gaseous NbO2, name: niobium dioxide by binary-encounter-Bethe (BEB) theory on Hartree-Fock orbitals with an ωB97M-V threshold (remark: not checked against measurements; Hartree-Fock's electronic state may differ from DFT's) -> electron-impact ionisation rate coefficient for Maxwellian electrons at kT = 2 eV 3.4e-16 m³/s, electron-impact ionisation rate coefficient for Maxwellian electrons at kT = 3 eV 2.1e-15 m³/s, electron-impact ionisation rate coefficient for Maxwellian electrons at kT = 5 eV 1.1e-14 m³/s, electron-impact ionisation rate coefficient for Maxwellian electrons at kT = 10 eV 5.3e-14 m³/s
HfO2(-111) (monoclinic, clean surface), ordered monolayer of the sulfonic acid C4H10O3S (R-SO3H → RSO3* + H*, R = butyl, H* on a surface anion), 4.58 × 10¹⁴ molecules/cm², 2 per cell by BEEF-vdW on rev-vdW-DF2 geometries (remark: not checked against measurements) -> ΔE_rxn per molecule (vs uncoated surface + gas, negative if favourable) -2.05 eV
ζ-niobia, Ru_i, using elemental reference phases for the atomic chemical potentials by HSE06 (remark: a lower state may be missing; a hybrid suits this metal reservoir poorly; not checked against measurements) -> formation energy in the +1 charge state with the Fermi level at the valence band maximum -1.42 eV
Si/Ti-terminated (131) surface of C54-type TiSi2 with an adsorbed CH3O layer (lattice constants a < b < c), in-plane cell area 1.11 nm² by rev-vdW-DF2 -> work function Φ at 6.3 nm⁻² 3.26 eV, average QTAIM (Bader) charge per adsorbate at 6.3 nm⁻² -0.70 e, work function Φ at 9.0 nm⁻² 3.07 eV, average QTAIM (Bader) charge per adsorbate at 9.0 nm⁻² -0.68 e, work function Φ at 10.0 nm⁻² 2.89 eV, average QTAIM (Bader) charge per adsorbate at 10.0 nm⁻² -0.72 e
substitutional Y on the Zr site with a paired O vacancy at the 180° domain boundary on the (010) plane in polar Pca2₁ ZrO2, X2^- mode changes sign across the DW, polar layers unshifted (locally Pbca), q = +1, pair at (0, 0, 0) and (0.25, -0.25, 0.25) in the nonpolar reference cell, O_3c site, 1 pair/54 Å² of DW by LDA on r2SCAN+rVV10 geometries (remark: not checked against measurements; the defect's form is only metastable; uncorrected for its images' field, which can attract the wall) -> defect–wall interaction energy, with attraction counted as positive 0.015 eV, absolute energy difference between the two domains 0.001 eV
an extra O atom in amorphous Ta50N32O18, mean over cells, no tunneling by RPBE + harmonic transition-state theory on rescaled r2SCAN geometries and vibrations (remark: not checked against measurements; the chain of hops may not join up in DFT; exchange with the host's own atoms wasn't searched, and may be easier; for H in metallic glasses such barriers are mostly above the measured ones; a learned potential made the glass; may be off by several orders of magnitude) -> log₁₀ D (D in m²/s) at 25 °C -42.9, log₁₀ D (D in m²/s) at 100 °C -35.6, log₁₀ D (D in m²/s) at 400 °C -22.7
clean AlN(10-10), reaction N2H4(g) → N2H3* + H* (dissociative adsorption; N2H3 goes to the Al atom and H to the N atom) at two bonded surface atoms (bare Al and bare N), 1.23 nm² cell by rev-vdW-DF2//r2SCAN+rVV10 (remark: not checked against measurements) -> E_ads before reaction (negative = bound) -2.55 eV, energy of the product relative to the separated reactants -3.46 eV
gaseous WOI2, 10 Pa in a N2 background of 100 Pa by unimolecular rate theory on r2SCAN-D4//PBE0-D3(BJ) (remark: the same calculation in ωB97M-V missed its lab check on main-group rates) -> log10 of an upper bound on the summed rates of all one-step unimolecular decomposition channels in s⁻¹ at 100 °C -31.2, log10 of an upper bound on the summed rates of all one-step unimolecular decomposition channels in s⁻¹ at 200 °C -22.0, log10 of an upper bound on the summed rates of all one-step unimolecular decomposition channels in s⁻¹ at 300 °C -16.2, log10 of an upper bound on the summed rates of all one-step unimolecular decomposition channels in s⁻¹ at 400 °C -12.1